At the r2SCAN level, a two-dimensional crystal of TaMoS4 (isotropic in-plane strain of +4.5%) shows a work function Φ of 6.21 eV.

According to PBE, a two-dimensional crystal of CuPbO2 (remark: doubtful) has a work function Φ of 5.31 eV.

At the PBEsol level, a sheet of HfZrTiSe6 shows a work function Φ of 5.27 eV.

According to PBEsol, a two-dimensional crystal of HfMoTe4 (isotropic in-plane strain of -0.8%) has a work function Φ of 5.03 eV.

At the LDA level, a two-dimensional crystal of SbVSe4 shows a work function Φ of 5.34 eV.

At the HSEsol level, a two-dimensional crystal of HfWS2Se2 (remark: doubtful: this k-mesh is coarse for a metal) shows a work function Φ of 5.29 eV.

At the LDA level, a two-dimensional crystal of VNbS4 (isotropic in-plane strain of +2%) shows a work function Φ of 6.32 eV.

According to PBE, a two-dimensional crystal of tantalum disulfide has a work function Φ of 5.02 eV.

At the PBE level, a two-dimensional crystal of Y2C2IBr (ε_yy = +3%, other strain components zero, y in-plane and ⊥ shortest lattice vector) (remark: doubtful) shows a work function Φ of 4.64 eV.

At the BLYP level, a sheet of HfMoS4 shows a work function Φ of 5.89 eV.

According to r2SCAN, a two-dimensional crystal of MgP2ZrS6 (in the unit cell of MgP2TiS6) (remark: doubtful: the cells may be in different spin or electronic states, so their differences needn't come from the stated change) has a work function Φ of 4.08 eV.

According to PBE, a sheet of ZrSnSe2Te2 (+1.5% biaxial strain in its plane) (remark: doubtful) has a work function Φ of 5.65 eV.